{"formula": "amorphous multicomponent oxide with In, Ga and Zn cations in a mole ratio of 10:1:1", "case": "O atom (bonded to 4 In at 2.11 to 2.31 Å), quenched sample no. 6, free of defects", "xc": "HSE06 on r2SCAN geometries", "remark": "such values missed their lab check; a learned potential made the glass", "quadrupole coupling C_Q of ¹⁷O [MHz]": -2.11}
{"formula": "amorphous ternary oxide containing indium and gallium in a mole ratio of 3 to 1", "case": "O atom (bonded to 4 In; 3.94 Å from the defect) at interstitial H (charge -1; as H on metal; nearest metals In at 1.7 Å, In at 2.0 Å, In at 3.0 Å, In at 3.3 Å and In at 3.4 Å)", "xc": "HSE06 on r2SCAN geometries", "remark": "such values missed their lab check; a learned potential made the glass; usually not the lowest form at this charge", "quadrupole coupling C_Q of ¹⁷O [MHz]": 2.61}
{"formula": "amorphous In-Ga oxide (In:Ga = 2:1)", "case": "O atom (bonded to 1 In and 2 Ga; to 2 In and 2 Ga without the defect; 3.88 Å from the defect) at an O vacancy (charge 0; the missing O was bonded to 1 In and 2 Ga; nearest metals In at 1.5 Å, Ga at 1.9 Å, In at 3.2 Å, Ga at 3.2 Å and Ga at 3.4 Å)", "xc": "LAK on r2SCAN geometries", "remark": "such values missed their lab check; a learned potential made the glass; includes a lasting rearrangement of the glass", "quadrupole coupling C_Q of ¹⁷O [MHz]": 4.31}
{"formula": "Ga2O3 (amorphous)", "case": "O atom (bonded to 3 Ga at 1.79 to 1.97 Å), quenched sample no. 8, free of defects", "xc": "HSE06 on r2SCAN geometries", "remark": "such values missed their lab check; a learned potential made the glass", "quadrupole coupling C_Q of ¹⁷O [MHz]": 3.27}
{"formula": "amorphous ternary oxide containing indium and gallium in a mole ratio of 1 to 1", "case": "O atom (bonded to 2 In and 1 Ga at 1.88 to 2.13 Å), quenched sample no. 7, free of defects", "xc": "r2SCAN meta-GGA", "remark": "such values missed their lab check; a learned potential made the glass", "quadrupole coupling C_Q of ¹⁷O [MHz]": 6.48, "field-gradient asymmetry η": 0.51}
{"formula": "amorphous ternary oxide containing gallium and zinc in a mole ratio of 5 to 1", "case": "O atom (bonded to 2 Ga and 1 Zn at 1.84 to 1.94 Å), quenched sample no. 5, free of defects", "xc": "HSE06 on r2SCAN geometries", "remark": "such values missed their lab check; a learned potential made the glass", "quadrupole coupling C_Q of ¹⁷O [MHz]": 5.79}
{"formula": "In2O3 (amorphous)", "case": "O atom (bonded to 4 In at 2.13 to 2.35 Å), quenched sample no. 5, free of defects", "xc": "r2SCAN meta-GGA", "remark": "such values missed their lab check; a learned potential made the glass", "quadrupole coupling C_Q of ¹⁷O [MHz]": -1.39, "field-gradient asymmetry η": 0.71}
{"formula": "amorphous ternary oxide containing indium and gallium in a mole ratio of 1 to 5", "case": "O atom (bonded to 3 Ga; to 1 In and 2 Ga without the defect; 2.10 Å from the defect) at an O vacancy holding one H (charge -1; as H on metal; the missing O was bonded to 3 Ga; nearest metals Ga at 1.8 Å, Ga at 1.8 Å, Ga at 2.6 Å, Ga at 3.4 Å and Ga at 3.5 Å)", "xc": "HSE06 on r2SCAN geometries", "remark": "such values missed their lab check; a learned potential made the glass; metals trap two of the electrons, and in HSE06 such forms are almost never as stable as charge +1; includes a lasting rearrangement of the glass", "quadrupole coupling C_Q of ¹⁷O [MHz]": 4.67}
{"formula": "amorphous ternary oxide containing indium and zinc in a mole ratio of 1 to 3", "case": "O atom (bonded to 3 Zn at 1.88 to 1.96 Å), quenched sample no. 5, free of defects", "xc": "r2SCAN meta-GGA", "remark": "such values missed their lab check; a learned potential made the glass", "quadrupole coupling C_Q of ¹⁷O [MHz]": 3.38, "field-gradient asymmetry η": 0.61}
{"formula": "amorphous ternary oxide containing gallium and zinc in a mole ratio of 1 to 1", "case": "O atom (bonded to 3 Ga at 1.89 Å), quenched sample no. 5, free of defects", "xc": "HSE06 on r2SCAN geometries", "remark": "such values missed their lab check; a learned potential made the glass", "quadrupole coupling C_Q of ¹⁷O [MHz]": 4.90}
{"formula": "amorphous In-Ga-Zn oxide (In:Ga:Zn = 4:1:1)", "case": "O atom (bonded to 3 In and 1 Zn; 2.89 Å from the defect) at an O vacancy holding one H (charge -1; as H on metal; the missing O was bonded to 1 In and 2 Ga; nearest metals Ga at 1.6 Å, In at 1.7 Å, Ga at 2.1 Å, In at 3.5 Å and In at 3.6 Å)", "xc": "HSE06 on r2SCAN geometries", "remark": "such values missed their lab check; a learned potential made the glass; it may ionize in a larger cell; metals trap two of the electrons, and in HSE06 such forms are almost never as stable as charge +1", "quadrupole coupling C_Q of ¹⁷O [MHz]": -2.19}
{"formula": "amorphous In-Zn oxide (In:Zn = 2:1)", "case": "O atom (bonded to 2 In and 1 Zn; 2.77 Å from the defect) at interstitial H (charge -1; as a hydroxyl; nearest metals Zn at 2.4 Å, Zn at 2.5 Å, In at 2.7 Å, In at 2.8 Å and In at 3.0 Å)", "xc": "LAK on r2SCAN geometries", "remark": "such values missed their lab check; a learned potential made the glass; metals trap two of the electrons, and in HSE06 such forms are almost never as stable as charge +1; includes a lasting rearrangement of the glass; the sign means little, as η is near 1", "quadrupole coupling C_Q of ¹⁷O [MHz]": -2.66}
{"formula": "amorphous ternary oxide containing indium and gallium in a mole ratio of 1 to 2", "case": "O atom (bonded to 3 Ga at 1.84 to 2.00 Å), quenched sample no. 5, free of defects", "xc": "HSE06 on r2SCAN geometries", "remark": "such values missed their lab check; a learned potential made the glass", "quadrupole coupling C_Q of ¹⁷O [MHz]": 5.34}
{"formula": "amorphous In-Ga-Zn oxide (In:Ga:Zn = 2:3:1)", "case": "O atom (bonded to 2 In and 1 Ga; 2.52 Å from the defect) at an O vacancy holding one H (charge +1; as H on metal; the missing O was bonded to 2 In and 2 Ga; nearest metals Ga at 1.9 Å, Ga at 2.2 Å, In at 2.4 Å, In at 2.4 Å and Zn at 3.5 Å)", "xc": "r2SCAN meta-GGA", "remark": "such values missed their lab check; a learned potential made the glass", "quadrupole coupling C_Q of ¹⁷O [MHz]": 5.31, "field-gradient asymmetry η": 0.31}
{"formula": "amorphous multicomponent oxide with In, Ga and Zn cations in a mole ratio of 5:1:3", "case": "O atom (bonded to 3 In and 1 Zn at 2.07 to 2.29 Å), quenched sample no. 6, free of defects", "xc": "r2SCAN meta-GGA", "remark": "such values missed their lab check; a learned potential made the glass", "quadrupole coupling C_Q of ¹⁷O [MHz]": 3.78, "field-gradient asymmetry η": 0.52}
{"formula": "amorphous In-Ga-Zn oxide (In:Ga:Zn = 2:1:2)", "case": "O atom (bonded to 2 In, 1 Ga and 1 Zn; 2.69 Å from the defect) at an O vacancy (charge +2; the missing O was bonded to 2 In, 1 Ga and 1 Zn; nearest metals Zn at 2.0 Å, Ga at 2.5 Å, In at 2.6 Å, In at 2.7 Å and Ga at 2.8 Å)", "xc": "LAK on r2SCAN geometries", "remark": "such values missed their lab check; a learned potential made the glass", "quadrupole coupling C_Q of ¹⁷O [MHz]": -2.84}
{"formula": "amorphous ternary oxide containing gallium and zinc in a mole ratio of 1 to 2", "case": "O atom (bonded to 3 Ga at 1.86 to 1.91 Å), quenched sample no. 4, free of defects", "xc": "r2SCAN meta-GGA", "remark": "such values missed their lab check; a learned potential made the glass", "quadrupole coupling C_Q of ¹⁷O [MHz]": 6.01, "field-gradient asymmetry η": 0.23}
{"formula": "amorphous ternary oxide containing gallium and zinc in a mole ratio of 1 to 5", "case": "O atom (bonded to 4 Zn; 3.19 Å from the defect) at an O vacancy (charge +2; the missing O was bonded to 4 Zn; nearest metals Zn at 2.3 Å, Zn at 2.4 Å, Zn at 2.6 Å, Zn at 3.3 Å and Zn at 3.4 Å)", "xc": "LAK on r2SCAN geometries", "remark": "such values missed their lab check; a learned potential made the glass", "quadrupole coupling C_Q of ¹⁷O [MHz]": -3.13}
{"formula": "amorphous ternary oxide containing indium and zinc in a mole ratio of 5 to 1", "case": "O atom (bonded to 3 In at 2.07 to 2.12 Å), quenched sample no. 7, free of defects", "xc": "HSE06 on r2SCAN geometries", "remark": "such values missed their lab check; a learned potential made the glass", "quadrupole coupling C_Q of ¹⁷O [MHz]": 6.12}
{"formula": "amorphous ternary oxide containing indium and zinc in a mole ratio of 1 to 2", "case": "O atom (bonded to 1 In and 3 Zn at 1.95 to 2.18 Å), quenched sample no. 5, free of defects", "xc": "HSE06 on r2SCAN geometries", "remark": "such values missed their lab check; a learned potential made the glass", "quadrupole coupling C_Q of ¹⁷O [MHz]": 1.99}
{"formula": "amorphous In-Ga-Zn oxide (In:Ga:Zn = 3:1:1)", "case": "O atom (bonded to 1 In, 2 Ga and 1 Zn; 3.35 Å from the defect) at an O vacancy (charge +2; the missing O was bonded to 1 In, 1 Ga and 1 Zn; nearest metals In at 2.1 Å, Ga at 2.1 Å, Zn at 2.4 Å, In at 3.2 Å and Ga at 3.3 Å)", "xc": "r2SCAN meta-GGA", "remark": "such values missed their lab check; a learned potential made the glass; the sign means little, as η is near 1", "quadrupole coupling C_Q of ¹⁷O [MHz]": 1.91, "field-gradient asymmetry η": 0.95}
{"formula": "amorphous multicomponent oxide with In, Ga and Zn cations in a mole ratio of 2:1:1", "case": "O atom (bonded to 2 In and 2 Zn; 3.09 Å from the defect) at an O vacancy holding one H (charge -1; as H on metal; the missing O was bonded to 2 In and 1 Ga; nearest metals In at 2.0 Å, In at 2.1 Å, Ga at 2.1 Å, Zn at 2.7 Å and Zn at 3.2 Å)", "xc": "LAK on r2SCAN geometries", "remark": "such values missed their lab check; a learned potential made the glass; it may ionize in a larger cell; metals trap two of the electrons, and in HSE06 such forms are almost never as stable as charge +1; the sign means little, as η is near 1", "quadrupole coupling C_Q of ¹⁷O [MHz]": -1.06}
{"formula": "amorphous Ga-Zn oxide (Ga:Zn = 2:1)", "case": "O atom (bonded to 3 Ga; 2.88 Å from the defect) at an O vacancy holding one H (charge +1; as H on metal; the missing O was bonded to 2 Ga and 1 Zn; nearest metals Ga at 2.1 Å, Zn at 2.4 Å, Ga at 2.5 Å, Ga at 2.6 Å and Zn at 3.2 Å)", "xc": "LAK on r2SCAN geometries", "remark": "such values missed their lab check; a learned potential made the glass", "quadrupole coupling C_Q of ¹⁷O [MHz]": 4.26}
{"formula": "amorphous In-Ga-Zn oxide (In:Ga:Zn = 1:2:1)", "case": "O atom (bonded to 2 Ga and 1 Zn; 2.53 Å from the defect) at an O vacancy holding one H (charge -1; as H on metal; the missing O was bonded to 2 Ga and 1 Zn; nearest metals Ga at 1.4 Å, Ga at 2.1 Å, Zn at 2.6 Å, Ga at 2.9 Å and Ga at 3.1 Å)", "xc": "LAK on r2SCAN geometries", "remark": "such values missed their lab check; a learned potential made the glass; it may ionize in a larger cell; metals trap two of the electrons, and in HSE06 such forms are almost never as stable as charge +1", "quadrupole coupling C_Q of ¹⁷O [MHz]": 4.70}
{"formula": "InGaZnO4 (amorphous)", "case": "O atom (bonded to 3 In and 1 Zn; 2.69 Å from the defect) at an O vacancy holding one H (charge -1; as H on metal; the missing O was bonded to 3 In and 1 Zn; nearest metals In at 2.1 Å, In at 2.1 Å, In at 2.4 Å, Zn at 2.4 Å and Zn at 3.0 Å)", "xc": "r2SCAN meta-GGA", "remark": "such values missed their lab check; a learned potential made the glass; it may ionize in a larger cell; metals trap two of the electrons, and in HSE06 such forms are almost never as stable as charge +1", "quadrupole coupling C_Q of ¹⁷O [MHz]": 2.25, "field-gradient asymmetry η": 0.70}
{"formula": "amorphous multicomponent oxide with In, Ga and Zn cations in a mole ratio of 1:4:1", "case": "O atom (bonded to 1 In and 2 Ga; 2.69 Å from the defect) at an O vacancy holding one H (charge +1; as H on metal; the missing O was bonded to 3 Ga; nearest metals Ga at 1.8 Å, Ga at 2.0 Å, Ga at 2.5 Å, Ga at 3.4 Å and In at 3.6 Å)", "xc": "HSE06 on r2SCAN geometries", "remark": "such values missed their lab check; a learned potential made the glass", "quadrupole coupling C_Q of ¹⁷O [MHz]": 5.14}
{"formula": "amorphous In-Zn oxide (In:Zn = 1:5)", "case": "O atom (bonded to 4 Zn; 3.22 Å from the defect) at an O vacancy (charge +2; the missing O was bonded to 4 Zn; nearest metals Zn at 2.0 Å, Zn at 2.1 Å, Zn at 2.3 Å, Zn at 2.5 Å and Zn at 3.3 Å)", "xc": "r2SCAN meta-GGA", "remark": "such values missed their lab check; a learned potential made the glass; includes a lasting rearrangement of the glass", "quadrupole coupling C_Q of ¹⁷O [MHz]": -2.21, "field-gradient asymmetry η": 0.36}
{"formula": "amorphous multicomponent oxide with In, Ga and Zn cations in a mole ratio of 1:1:2", "case": "O atom (bonded to 2 In and 1 Zn; 3.53 Å from the defect) at an O vacancy (charge 0; the missing O was bonded to 1 Ga and 2 Zn; nearest metals Zn at 1.6 Å, Ga at 1.6 Å, Zn at 2.1 Å, Zn at 3.3 Å and Ga at 3.3 Å)", "xc": "LAK on r2SCAN geometries", "remark": "such values missed their lab check; a learned potential made the glass; includes a lasting rearrangement of the glass", "quadrupole coupling C_Q of ¹⁷O [MHz]": 4.99}
{"formula": "amorphous multicomponent oxide with In, Ga and Zn cations in a mole ratio of 3:2:1", "case": "O atom (bonded to 4 In; 3.36 Å from the defect) at interstitial H (charge +1; as a hydroxyl; nearest metals In at 2.5 Å, In at 2.5 Å, In at 2.6 Å, In at 3.1 Å and Ga at 3.3 Å)", "xc": "LAK on r2SCAN geometries", "remark": "such values missed their lab check; a learned potential made the glass", "quadrupole coupling C_Q of ¹⁷O [MHz]": 1.98}
{"formula": "amorphous multicomponent oxide with In, Ga and Zn cations in a mole ratio of 2:1:3", "case": "O atom (neighbours Zn at 1.85 Å (which has 4 O), Zn at 1.91 Å (4 O), Zn at 1.94 Å (4 O); 3.01 Å from the defect) at an O vacancy holding one H (charge -1; as H on metal; the missing O was bonded to 2 In, 1 Ga and 1 Zn; nearest metals In at 2.0 Å, In at 2.2 Å, Zn at 2.5 Å, Ga at 3.0 Å and Zn at 3.1 Å)", "xc": "r2SCAN meta-GGA", "remark": "such values missed their lab check; a learned potential made the glass; metals trap two of the electrons, and in HSE06 such forms are almost never as stable as charge +1", "quadrupole coupling C_Q of ¹⁷O [MHz]": 5.86, "field-gradient asymmetry η": 0.25}
{"formula": "amorphous multicomponent oxide with In, Ga and Zn cations in a mole ratio of 5:1:6", "case": "O atom (bonded to 2 In and 3 Zn; to 2 In and 4 Zn without the defect; 2.59 Å from the defect) at interstitial H (charge +1; as a hydroxyl; nearest metals Zn at 2.2 Å, In at 2.5 Å, Zn at 2.5 Å, In at 2.5 Å and In at 2.6 Å)", "xc": "HSE06 on r2SCAN geometries", "remark": "such values missed their lab check; a learned potential made the glass", "quadrupole coupling C_Q of ¹⁷O [MHz]": 3.08}
{"formula": "amorphous multicomponent oxide with In, Ga and Zn cations in a mole ratio of 1:3:6", "case": "O atom (bonded to 2 Ga and 1 Zn at 1.85 to 2.13 Å), quenched sample no. 5, free of defects", "xc": "HSE06 on r2SCAN geometries", "remark": "such values missed their lab check; a learned potential made the glass", "quadrupole coupling C_Q of ¹⁷O [MHz]": 4.84}